Computed values

Ta2CN (#141)
functional: r2SCAN
shear modulus: 171 GPa
Young's modulus: 438 GPa

AlLiGe2N4 (#121)
functional: HSE06
calculated band gap: 3.97 eV

Mg6Cu16Si7-type Ni16Hf6Ge7(111), no spin
functional: r2SCAN
surface energy: 2.18 J/m2

MoTiN2 (#44), interstitial H
functional: r2SCAN
binding energy of one added H atom: -0.81 eV
volume that one added H atom takes up: 2.0 Å³
change of the cell's net moment with one H atom added: 0.00 μB

Zn2Ni3Tm6 (#139)
functional: r2SCAN
shear modulus: 42 GPa
Young's modulus: 107 GPa

CuO2 (copper peroxide) (#61)
functional: HSE06
calculated least direct gap: 2.90 eV
density: 5.25 g/cm³
energy above competing phases: 203 meV/atom

LiNH2 (P21212)
functional: vdW-DF3-opt2
density: 1.26 g/cm³
experiment: LiNH2 (tetragonal, I-4): density 1.178 g/cm³

IrKGe(001) (#129)
functional: r2SCAN
work function: 1.53 eV